{"formula": "Cu1 Ni4 Ti1", "sg": "F-43m", "case": "at p = 10 GPa", "xc": "DFT (r2SCAN)", "a-axis lattice constant [Å]": 6.434, "density ρ [g cm⁻³]": 8.635, "mean NN distance [Å]": 2.399, "avg. NN distance at the Cu site (16 neighbors) [Å]": 2.696}
{"formula": "Mn3CoNi4", "sg": "P4/mmm", "xc": "DFT (PBEsol)", "density ρ [g cm⁻³]": 9.074, "mean NN distance [Å]": 2.424, "a-axis lattice constant [Å]": 2.424, "length of lattice vector c [Å]": 14.28, "avg. NN distance at the Mn site (12 neighbors) [Å]": 2.459}
{"formula": "rock-salt InN", "sg": "Fm-3m", "case": "in the HfN lattice", "xc": "r2SCAN+SOC", "calculated direct gap Eg,dir [eV]": 2.260, "expt.": "unstrained InN (P63mc): band gap 0.68 eV (300 K, direct)"}
{"formula": "Pb2 S1 Sn1 Sr1 Te3", "sg": "Pm", "xc": "DFT (r2SCAN)", "hole effective mass mh* harmonically averaged over directions [m0]": 0.152}
{"formula": "Fe3 Mn3 Pt2", "sg": "R-3m", "case": "at p = 1.5 GPa", "xc": "DFT (r2SCAN)", "remark": "not the ground state", "total magnetic moment per atom [μB/atom]": 2.58}
{"formula": "normal spinel Mg2SnO4", "xc": "hybrid DFT (HSE06)", "CBM effective mass [m0]": 0.31}
{"formula": "Cu6 Nb1 Ti2", "sg": "P6/mmm", "xc": "DFT (r2SCAN)", "calculated bandgap energy [eV]": 0.00}
{"formula": "HfZr2STe5", "sg": "Cm", "xc": "r2SCAN+D3(BJ)", "a-axis lattice constant [Å]": 15.03, "unit-cell edge length b [Å]": 3.909, "length of lattice vector c [Å]": 9.588, "density ρ [g cm⁻³]": 6.391, "mean NN distance [Å]": 2.769, "conventional-cell β [°]": 107.9}
{"formula": "C4 Cl6", "sg": "C2/m", "case": "at p = 3 GPa", "xc": "DFT-LDA", "hole effective mass mh* harmonically averaged over directions [m0]": 1.502}
{"formula": "Cr2 N5 Nb2 V1", "sg": "P1", "case": "Cm site ordering", "xc": "DFT (PBEsol)", "mean atomic volume [Å3/atom]": 9.3}
{"formula": "Ba6 N6 O1 Re2", "sg": "R-3", "case": "+1.6% (0001) biaxial strain", "xc": "DFT (PBEsol)", "remark": "doubtful", "density of states N(E) averaged over approximately EF ± 0.4 eV [states/eV per atom]": 0.503}
{"formula": "Au1 Cu2 In1", "sg": "P4/mmm", "xc": "DFT (PBEsol)", "mean atomic volume [Å3/atom]": 15.2}